PdCsO₆I in P312, no. 149 | r2SCAN+D3(BJ)-ATM | formation energy -0.79 eV atom⁻¹
MoTi₃C₄ in C2/m, no. 12 | HSE06 hybrid DFT (remark: doubtful: it includes the strain energy of another functional's geometry) | formation energy -0.80 eV atom⁻¹
Mn3CrGa2 in Amm2 | RPA@r2SCAN | formation energy -0.13 eV atom⁻¹
Pb₅STe₄ in C2/m, no. 12 | r2SCAN+rVV10 | formation energy -0.52 eV atom⁻¹
Co₃Ti in P6₃/mmc, no. 194 | r2SCAN+rVV10 (remark: doubtful: it includes the strain energy of another functional's geometry) | formation energy -0.18 eV atom⁻¹
Se₃S₅ in P1, no. 1 | HSE06+D3(BJ) (remark: doubtful: it includes the strain energy of another functional's geometry) | formation energy 0.03 eV atom⁻¹
AgMg₃Ca₄Sr₄ in P1, no. 1 | r2SCAN meta-GGA | formation energy -0.05 eV atom⁻¹
SnFr₂I₄ in I4/mmm, no. 139 | r2SCAN+SOC (remark: doubtful: it includes the strain energy of another functional's geometry) | formation energy -1.35 eV atom⁻¹
CuSr in R3̄m, no. 166 | DFT (PBEsol) | formation energy -0.06 eV atom⁻¹
BiNa₂Rb₄As in C2/m, no. 12 | DFT (PBEsol) | formation energy -0.35 eV atom⁻¹
InAl₃Ga₄As₆Sb₂ in Cm, no. 8 | HSE06 hybrid DFT (remark: doubtful: it includes the strain energy of another functional's geometry) | formation energy -0.42 eV atom⁻¹
Au₁₂Mo₂Cr in I4/m, no. 87 | PET-OMat-S (machine-learned potential) | formation energy 0.15 eV atom⁻¹